Calculated properties

At the DFT (r2SCAN) level, Sn₂ZrS₆ in R-3 shows an electron effective mass of 0.52 mₑ.
At the DFT (PBEsol) level, TaSnAsO₆ in P312 shows an electron effective mass of 0.85 mₑ.